Calculated properties

CH2/Ru(0001) (methylcyclopentadienyl precoverage 1.9 nm⁻²), 1.59 nm² surface supercell; optB88-vdW//rev-vdW-DF2 (remark: the same calculation in rev-vdW-DF2 missed its lab check on clean surfaces; the clean surface's cell may differ in width); change in adsorption energy from the clean surface (positive if weaker): 0.09 eV
CH3_ad on the iridium (111) facet already bearing Cp ligands at a surface density of 1.9 nm⁻², 1.61 nm² surface supercell; rev-vdW-DF2 (remark: this method missed its lab check on clean surfaces; the layer has a lower arrangement that the search missed; the clean surface's cell may differ in width); change in adsorption energy from the clean surface (positive if weaker): 0.07 eV
C2H5* on Rh(111) at an acac precoverage of 1.9 nm⁻², 1.57 nm² cell, acac: acetylacetonate; rev-vdW-DF2 (remark: this method missed its lab check on clean surfaces; the clean surface's cell may differ in width); change in adsorption energy from the clean surface (positive if weaker): -0.05 eV
MoCp2Cl2 adsorbed on Mo(110) precovered with 9.1 NH per nm², 1.75 nm² surface supercell; RPBE//rev-vdW-DF2 (remark: the same calculation in rev-vdW-DF2 missed its lab check on clean surfaces; the layer rearranges into a higher form than its reference, and a lower one may exist; an adsorbed state may be short-lived; it may split as it lands; the layer has a lower arrangement that the search missed; it binds differently on the clean surface); change in adsorption energy from the clean surface (positive if weaker): 1.27 eV